First-principles data

Q: What does HSE06 + spin-orbit coupling give for MgS/CdS on CdS(001)?
A: The E_c(CdS) - E_c(MgS) is -1.47 eV, the E_v(MgS) - E_v(CdS) is -0.721 eV, the calculated energy gap of MgS is 4.30 eV and the calculated energy gap of CdS is 2.11 eV.

Task: estimate the HSE06 + spin-orbit coupling result for the InGaAs (In fraction 0.375)–InGaP (In fraction 0.625) heterointerface, pseudomorphic on GaAs(001).
Answer: E_c(In0.625Ga0.375P) - E_c(In0.375Ga0.625As) 0.364 eV, E_v(In0.375Ga0.625As) - E_v(In0.625Ga0.375P) 0.558 eV, calculated energy gap of In0.375Ga0.625As 0.823 eV and calculated energy gap of In0.625Ga0.375P 1.75 eV

Q: What does HSE06 + spin-orbit coupling give for In0.25Ga0.75As0.1875Sb0.8125/Al0.125Ga0.875Sb on GaSb(001)?
A: The E_c(Al0.125Ga0.875Sb) - E_c(In0.25Ga0.75As0.1875Sb0.8125) is 0.366 eV, the E_v(In0.25Ga0.75As0.1875Sb0.8125) - E_v(Al0.125Ga0.875Sb) is 0.0151 eV, the calculated energy gap of In0.25Ga0.75As0.1875Sb0.8125 is 0.335 eV and the calculated energy gap of Al0.125Ga0.875Sb is 0.716 eV.

Task: estimate the HSE06 + spin-orbit coupling result for InP/In0.875Al0.125As0.125P0.875 on InP(001).
Answer: E_c(In0.875Al0.125As0.125P0.875) - E_c(InP) 0.107 eV, E_v(InP) - E_v(In0.875Al0.125As0.125P0.875) -0.0311 eV, calculated energy gap of InP 1.38 eV and calculated energy gap of In0.875Al0.125As0.125P0.875 1.46 eV

Task: estimate the a dielectric-dependent hybrid + spin-orbit coupling result for the β-Al0.25In0.5Ga1.25O3–β-AlIn0.5Ga0.5O3 heterointerface, pseudomorphic on β-Al0.25In0.5Ga1.25O3(001).
Answer: E_c(β-AlIn0.5Ga0.5O3) - E_c(β-Al0.25In0.5Ga1.25O3) 0.241 eV, calculated energy gap of β-Al0.25In0.5Ga1.25O3 4.53 eV and calculated energy gap of β-AlIn0.5Ga0.5O3 5.02 eV

Q: What does HSE06 + spin-orbit coupling give for In0.5Ga0.5As/In0.375Ga0.625As on In0.375Ga0.625As(110)?
A: The E_c(In0.375Ga0.625As) - E_c(In0.5Ga0.5As) is -0.0165 eV, the E_v(In0.5Ga0.5As) - E_v(In0.375Ga0.625As) is 0.0410 eV, the calculated energy gap of In0.5Ga0.5As is 0.727 eV and the calculated energy gap of In0.375Ga0.625As is 0.751 eV.

Task: estimate the HSE06 + spin-orbit coupling result for the SiGe (Ge fraction 0.96875)–Si heterointerface, pseudomorphic on Si0.25Ge0.75(001).
Answer: E_c(Si) - E_c(Si0.03125Ge0.96875) -0.734 eV, E_v(Si0.03125Ge0.96875) - E_v(Si) 0.622 eV, calculated energy gap of Si0.03125Ge0.96875 0.739 eV and calculated energy gap of Si 0.627 eV

Q: What does HSE06 + spin-orbit coupling give for the GaAsP (P fraction 0.4375)–AlAsP (P fraction 0.5625) heterointerface, pseudomorphic on AlAs0.4375P0.5625(110)?
A: The E_c(AlAs0.4375P0.5625) - E_c(GaAs0.5625P0.4375) is -0.516 eV, the E_v(GaAs0.5625P0.4375) - E_v(AlAs0.4375P0.5625) is 0.655 eV, the calculated energy gap of GaAs0.5625P0.4375 is 1.93 eV and the calculated energy gap of AlAs0.4375P0.5625 is 2.07 eV.

Task: estimate the HSE06 + spin-orbit coupling result for Al0.5Ga0.5As/Al0.1875Ga0.8125As on GaAs(001).
Answer: E_c(Al0.1875Ga0.8125As) - E_c(Al0.5Ga0.5As) -0.238 eV, E_v(Al0.5Ga0.5As) - E_v(Al0.1875Ga0.8125As) -0.184 eV, calculated energy gap of Al0.5Ga0.5As 1.96 eV and calculated energy gap of Al0.1875Ga0.8125As 1.53 eV

Task: estimate the HSE06 + spin-orbit coupling result for Si0.25Ge0.75/Ge on Si(001).
Answer: E_c(Ge) - E_c(Si0.25Ge0.75) 0.118 eV, E_v(Si0.25Ge0.75) - E_v(Ge) -0.271 eV, calculated energy gap of Si0.25Ge0.75 0.608 eV and calculated energy gap of Ge 0.455 eV

Task: estimate the a dielectric-dependent hybrid + spin-orbit coupling result for the SrZrO3–SrZr0.75Sn0.25O3 heterointerface, pseudomorphic on KTaO3(001) (remark: this method failed a lab check: barrier for electrons).
Answer: E_c(SrZr0.75Sn0.25O3) - E_c(SrZrO3) 0.455 eV

Task: estimate the HSE06 + spin-orbit coupling result for the GaAs–In0.5Al0.5As0.625P0.375 heterointerface, pseudomorphic on In0.5Al0.5As0.3125P0.6875(110).
Answer: E_c(In0.5Al0.5As0.625P0.375) - E_c(GaAs) 0.448 eV, E_v(GaAs) - E_v(In0.5Al0.5As0.625P0.375) 0.398 eV, calculated energy gap of GaAs 1.03 eV and calculated energy gap of In0.5Al0.5As0.625P0.375 1.87 eV